According to HSE06 on r²SCAN geometries, a Zn atom (bonded to 4 O; 3.37 Å from the defect) at an O vacancy holding one H (charge +1; as H on metal; the missing O was bonded to 1 Ga and 2 Zn; nearest metals Zn at 1.9 Å, Zn at 2.1 Å, Ga at 2.1 Å, Zn at 2.8 Å and In at 3.3 Å) in InGaZnO4 (amorphous) (remark: such values missed their lab check; a learned potential made the glass; includes a lasting rearrangement of the glass; the sign means little, as η is near 1) has a zinc-67 quadrupolar coupling C_Q of -21.1 MHz.